First-principles data

compound & symmetry & functional & result \\
\hline
monoclinic Sc$_6$P$_5$S & C2/m & r2SCAN & C$_{44}$ 85.1 GPa; C$_{55}$ 84.8 GPa; C$_{66}$ 73.0 GPa; C$_{15}$ -16.6 GPa; C$_{25}$ 16.8 GPa; C$_{35}$ 0.0 GPa \\
monoclinic Cu$_2$ScF$_8$ & C2/m & r2SCAN & C$_{46}$ 5.6 GPa \\
orthorhombic Zr$_2$TeSe$_2$ & Immm & r2SCAN+rVV10 & C$_{11}$ 111 GPa; C$_{12}$ 12.7 GPa; C$_{13}$ 55.3 GPa; C$_{22}$ 224 GPa; C$_{23}$ 21.0 GPa; C$_{33}$ 95.6 GPa \\
monoclinic Ag$_2$RhF$_8$ & C2/m & r2SCAN & C$_{44}$ 5.7 GPa; C$_{55}$ 7.7 GPa; C$_{66}$ 7.4 GPa; C$_{15}$ 16.6 GPa; C$_{25}$ 3.9 GPa; C$_{35}$ 7.7 GPa \\